Computed values

Calculations on the reaction O-H* + Ru(tmm)(CO)3 → O-Ru(CO)3(tmm·H)* (Ru(tmm)(CO)3 = tricarbonyl(trimethylenemethane)ruthenium) at a full inhibitor layer of phenylphosphonic acid (bound by PhPO3H2 + OH* → PC6H6O3* + H2O; 3.4 per nm²), less one molecule per cell, on amorphous SiO2 with 4.1 OH/nm² (1.45 nm² of surface per supercell) with rev-vdW-DF2//r2SCAN+rVV10 (remark: not checked against measurements; one patch of a glass that a learned potential made; the slab has a lower form) yield a transition-state level, with the zero of energy at the separated reactants of 0.95 eV, a ΔE‡ (from the adsorbed state) of 1.69 eV, a ΔE_TS = E_TS(with inhibitor) − E_TS(without inhibitor), best site on each surface of 0.72 eV and a ΔE, separated reactants → adsorbed products of 0.35 eV.

With transition-state theory on optB88-vdW//r2SCAN+rVV10, we obtain for tricarbonyl(trimethylenemethane)ruthenium adsorbed on a full inhibitor layer of aniline (bound by aniline → aniline*; 3.3 per nm²), less one molecule per cell, on F-terminated amorphous HfO2 (6.7 F nm⁻²) (supercell area 1.19 nm², p_gas = 10 Pa) (remark: not checked against measurements; one patch of a glass that a learned potential made; the slab has a lower form; with estimated vibrations) a log10 θ_eq of the intact molecule at 250 °C, neglecting reactions of -5.3.

Calculations on pyridine adsorbed on bare cubic TaN(100), distorted (1.54 nm² cell) with RPBE//r2SCAN+rVV10 (remark: not checked against measurements; a structure isn't fully relaxed; its electronic state is in doubt; the ideal slab's distortion is peculiar to this cell) yield an adsorption energy of the intact molecule, negative when bound of -0.58 eV.

With transition-state theory on rev-vdW-DF2//r2SCAN+rVV10, we obtain for methoxo(methyl)bis(methylcyclopentadienyl)hafnium adsorbed on bare C54-TiSi2(001) slab (1.57 nm² of surface per supercell) (remark: not checked against measurements; a lower, reacted state exists; the slab has a lower form) an Arrhenius activation energy for molecular desorption (250 °C) of 1.63 eV, a log10 of the rate coefficient for molecular desorption in s⁻¹ at 150 °C of 2.1, a log10 of the rate coefficient for molecular desorption in s⁻¹ at 250 °C of 5.8, a log10 of the rate coefficient for molecular desorption in s⁻¹ at 350 °C of 8.3 and a log10 of the rate coefficient for molecular desorption in s⁻¹ at 450 °C of 10.1.

Calculations on the reaction C2H3O2* + H2 → AcOH + H* at a full inhibitor layer of acetic acid (bound by AcOH → C2H3O2* + ½ H2; 5.6 per nm²) on clean (100) surface of TiN (1.78 nm² of surface per supercell) with RPBE//r2SCAN+rVV10 (remark: r2SCAN+rVV10 missed its lab check on layers' densities and losses) yield a ΔE, separated reactants → adsorbed products of 1.29 eV, an overall reaction energy, separated reactants to separated products of 1.86 eV and an energy required to desorb the gaseous product of 0.57 eV.

With optB88-vdW//r2SCAN+rVV10, we obtain for the reaction O-H* + Hf(NEtMe)4 → O-Hf(NEtMe)3* + HNEtMe (Hf(NEtMe)4 = tetrakis(ethylmethylamido)hafnium) on amorphous InGaZnO4 with 6.9 OH per nm² (2.33 nm² cell) (remark: r2SCAN+rVV10 missed its lab check on barriers; includes a rearrangement of the surface; one patch of a glass that a learned potential made; other bonds change too; the adsorbed molecule has a nearly broken bond; the slab has a lower form) a ΔE‡ (from the adsorbed state) of 0.08 eV.

With transition-state theory on optB88-vdW//r2SCAN+rVV10 (no better than guessing on published processes), we obtain for the initial uptake of tricarbonyl(2,3-dimethylbutadiene)ruthenium with no inhibitor on bare Ru(0001) versus hydroxylated rutile SnO2(110), with 4.7 terminal OH and 4.7 bridging OH per nm² (10 Pa precursor partial pressure) (remark: r2SCAN+rVV10 missed its lab check on sticking probabilities; first steps on ideal surfaces, not a film's selectivity; this approach missed its lab check on selectivity; uptake on Ru(0001) may be too high) a decadic logarithm of the uptake rate ratio r(Ru(0001))/r(SnO2) at 150 °C of 10.9, a decadic logarithm of the uptake rate ratio r(Ru(0001))/r(SnO2) at 250 °C of 9.6 and a decadic logarithm of the uptake rate ratio r(Ru(0001))/r(SnO2) at 350 °C of 8.8.

Calculations on the reaction Ru(dmpd)* + H2 → RuH* + Hdmpd on amorphous Si3N4 with 4.3 NH2 and 4.3 NH per nm², carrying the product of N-H* + Ru(dmpd)2 → N-Ru(dmpd)* + Hdmpd (supercell area 1.16 nm², p_gas = 10 Pa) with transition-state theory on ωB97M-V//r2SCAN+rVV10 (remark: not checked against measurements; a spin crossing wasn't calculated; its edge-sharing tetrahedra may be unusually reactive; one patch of a glass that a learned potential made; the precursor's own reaction is doubtful; the product can fall back, so it assumes a further step that takes 1 s; the saddle covers only part of the step; the slab has a lower form) yield a log10 of the net rate per site in s⁻¹ at 150 °C, ignoring competing reactions of -16.4, a log10 of the net rate per site in s⁻¹ at 250 °C, ignoring competing reactions of -13.3, a log10 of the net rate per site in s⁻¹ at 350 °C, ignoring competing reactions of -9.6 and a log10 of the net rate per site in s⁻¹ at 450 °C, ignoring competing reactions of -7.0.

Calculations on the reaction [C2H5O]* + HfCl4 → Cl* + [C2H5O]HfCl3 at a full inhibitor layer of ethanol (bound by EtOH + OH* → C2H5O* + H2O; 3.4 per nm²), less one molecule per cell, on amorphous MoO3 with 4.1 OH/nm² (model of the native oxide on Mo) (supercell area 1.46 nm², p_gas = 10 Pa) with transition-state theory on optB88-vdW//r2SCAN+rVV10 (remark: not checked against measurements; no saddle was found; one patch of a glass that a learned potential made; the products lie above the transition state; with estimated vibrations) yield a base-10 logarithm of the per-site forward rate in s⁻¹ at 250 °C, assuming no reverse reaction of 4.1.

Calculations on the reaction Si2Cl6 → Si(SiCl3)Cl2* + Cl* at a full inhibitor layer of aniline (bound by aniline → C6H6N* + ½ H2; 2.7 per nm²), less one molecule per cell, on bare W(110) slab (supercell area 1.48 nm², p_gas = 10 Pa) with transition-state theory on r2SCAN+rVV10 (remark: not checked against measurements; other bonds change too; with estimated vibrations) yield a log10 of the net rate per site in s⁻¹ at 250 °C, ignoring competing reactions of 4.1, a log10 of the net rate per site in s⁻¹ at 400 °C, ignoring competing reactions of 4.1 and a log10 of the net rate per site in s⁻¹ at 550 °C, ignoring competing reactions of 4.0.

Calculations on H2 adsorbed on Cu2O(100) with 5.6 bridging OH per nm² (a model of copper's native oxide), carrying the product of Ru(C6H6)(chd) → C12H13Ru* + H* (by C-H scission, and then H2O leaves to the gas, taking the surface's OH with it) (1.43 nm² cell) with r2SCAN+rVV10 (remark: not checked against measurements; the precursor's own reaction is doubtful) yield an adsorption energy of the intact molecule, negative when bound of -0.10 eV.

With transition-state theory on rev-vdW-DF2//r2SCAN+rVV10, we obtain for bis(acetylacetonato)dicarbonylruthenium adsorbed on Co native oxide surface model: wurtzite CoO(0001), 5.7 OH/nm², all bridging (1.40 nm² of surface per supercell) (remark: not checked against measurements; a lower, reacted state exists; this method nearly closes the oxide's gap) an Arrhenius activation energy for molecular desorption (250 °C) of 0.67 eV, a log10 of the rate coefficient for molecular desorption in s⁻¹ at 150 °C of 10.8 and a log10 of the rate coefficient for molecular desorption in s⁻¹ at 250 °C of 12.4.

With transition-state theory on optB88-vdW//r2SCAN+rVV10, we obtain for the reaction C7H5O2* + H* → PhCOOH at a full inhibitor layer of benzoic acid (bound by PhCOOH + OH* → C7H5O2* + H2O; 4.5 per nm²) on amorphous Al2O3 with 7.2 OH/nm² (1.11 nm² of surface per supercell) (remark: r2SCAN+rVV10 missed its lab check on layers' densities and losses; one patch of a glass that a learned potential made; the saddle may be that of another motion; the slab has a lower form) an Arrhenius activation energy in the forward direction at 250 °C of 1.19 eV, a log10 of the forward reaction rate constant in s⁻¹, T = 250 °C of 2.0 and a log10 of the rate constant of the reverse reaction in s⁻¹ at 250 °C of 11.6.

Calculations on the reaction N-H* + Ru(EtCp)2 → N-Ru(EtCp)* + EtCpH (Ru(EtCp)2 = bis(ethylcyclopentadienyl)ruthenium) at a full inhibitor layer of (dimethylamino)trimethylsilane (bound by SiMe3(NMe2) + H* → SiC3H9* + C2H7N; 2.5 per nm²), less one molecule per cell, on amorphous Si2N2O substrate exposing 1.7 NH2, 3.4 OH and 3.4 NH sites per square nanometer (1.18 nm² of surface per supercell) with HSE06-D3(BJ)//r2SCAN+rVV10 (remark: not checked against measurements; its edge-sharing tetrahedra may be unusually reactive; one patch of a glass that a learned potential made; the slab has a lower form) yield a transition-state level, with the zero of energy at the separated reactants of 2.25 eV, a ΔE‡ (from the adsorbed state) of 3.06 eV, a ΔE_TS = E_TS(with inhibitor) − E_TS(without inhibitor), best site on each surface of 0.85 eV, a ΔE, separated reactants → adsorbed products of 1.85 eV and an overall reaction energy, separated reactants to separated products of 2.54 eV.

Calculations on the reaction Ru(EtCp)(dmpd) → C14H19Ru* + H* (by C-H scission; Ru(EtCp)(dmpd) = (2,4-dimethylpentadienyl)(ethylcyclopentadienyl)ruthenium) at a full inhibitor layer of acetylacetone (enol) (bound by Hacac → C5H7O2* + ½ H2; 2.7 per nm²) on bare Cu(111) (1.48 nm² cell, gas at 10 Pa) with transition-state theory on optB88-vdW//r2SCAN+rVV10 (remark: not checked against measurements; an unconfirmed saddle; assumes that the H is carried off; the inhibitors move aside, over an unknown barrier; with estimated vibrations) yield a log10 of the net rate per site in s⁻¹ at 150 °C, ignoring competing reactions of -17.7, a log10 of the net rate per site in s⁻¹ at 250 °C, ignoring competing reactions of -14.5 and a log10 of the net rate per site in s⁻¹ at 350 °C, ignoring competing reactions of -12.3.

Calculations on tricarbonyl(trimethylenemethane)ruthenium adsorbed on a full inhibitor layer of (dimethylamino)trimethylsilane (bound by SiMe3(NMe2) + H* → SiC3H9* + C2H7N; 3.3 per nm²) on Si0.5Ge0.5(100) with OH on the Si end and H on the Ge end of each dimer, placed on alternate sides of the row (supercell area 1.22 nm², p_gas = 10 Pa) with transition-state theory on rev-vdW-DF2//r2SCAN+rVV10 (remark: not checked against measurements; one random arrangement of the alloy; with estimated vibrations) yield a log10 θ_eq of the intact molecule at 250 °C, neglecting reactions of -10.5.